Calculated properties

compound; case; method; remark; +1/0 CTL referenced to the VBM of amorphous La2O3 [eV]; 0/-1 CTL referenced to the VBM of amorphous La2O3 [eV]
oxygen-vacancy–chlorine complex near the interface of an amorphous La2O3 film on amorphous SiO2; 0.5 Å from interface 1 on the amorphous La2O3 side; HISS; "one site in one model; a metastable level in HSE06; includes a wider rearrangement of the stack; its depth differs with its charge; the same calculation in HSE06 missed its lab check"; 3.92; 3.51